First-principles data

Q: What does EV93 give for Zr3NiO in Cmcm, no. 63 (+0.5% [100] uniaxial strain)?
A: The electronic density of states near the Fermi level (within about 0.2 eV) is 0.711 states/eV per atom.

Task: estimate the WC result for face-centered cubic Zr.
Answer: electronic density of states near the Fermi level (within about 0.2 eV) 1.426 states/eV per atom and mean magnitude of the group velocity on the Fermi surface 5.108 10⁵ m/s

Task: estimate the HISS result for Zr6CrSb2 in P-62m, no. 189.
Answer: electronic density of states near the Fermi level (within about 0.2 eV) 0.388 states/eV per atom

Q: What does rMS-RPBEl give for WCo2Zn in P4/mmm, no. 123 (biaxially strained by -1.6% in the (001) plane)?
A: The electronic density of states near the Fermi level (within about 0.2 eV) is 0.619 states/eV per atom, the mean magnitude of the group velocity on the Fermi surface is 4.567 10⁵ m/s, the strain energy is 5.695 meV per atom and the half-trace of the in-plane stress tensor (compression negative) is -4.194 GPa.

Q: What does rMS-RPBEl give for LaTa2Si2 in I4/mmm, no. 139?
A: The electronic density of states near the Fermi level (within about 0.2 eV) is 0.355 states/eV per atom.

Q: What does r2SCAN give for Sr3Al2Ge2 in Immm, no. 71 (biaxially strained by -1.5% in the (100) plane)?
A: The electronic density of states near the Fermi level (within about 0.2 eV) is 0.265 states/eV per atom, the strain energy is 4.476 meV per atom and the half-trace of the in-plane stress tensor (compression negative) is -1.620 GPa.

Task: estimate the PBEsol result for Lu2BiO2 in I4/mmm, no. 139 (P = 2.5 GPa).
Answer: electronic density of states near the Fermi level (within about 0.2 eV) 0.106 states/eV per atom

Task: estimate the r2SCAN+SOC result for La2InO2 in I4/mmm (+0.8% biaxial strain in the (001) plane) (remark: doubtful: the average over energy may be far from the value at the Fermi level itself, and can even change the other way).
Answer: electronic density of states near the Fermi level (within about 0.2 eV) 0.929 states/eV per atom